Crystal	Case	Theory	Remark	+1/0 CTL relative to the Si0.5Ge0.5 VBM [eV]
N on Si's site near the interface of pseudomorphic Si0.5Ge0.5 on Si(001)	3.1 Å into the Si from interface 1	HSE06	one site in one model; one charge is only metastable; this method missed its lab check	-0.07